First-principles data

r2SCAN+rVV10 predicts that the reaction HfCl4 → HfCl3* + Cl* at a full inhibitor layer of FC6H4NH2 (bound by FC6H4NH2 → C6H5NF* + ½ H2; 5.4 per nm²), less one molecule per cell, on bare Cu(111) (1.48 nm² cell) (remark: the inhibitors move aside, over an unknown barrier) has a Bader charge of the reacting Cu atom at the transition state of -0.01 e, a Bader charge of the reacting Hf atom at the transition state of 2.33 e and a Bader charge of the reacting Cl atom at the transition state of -0.62 e.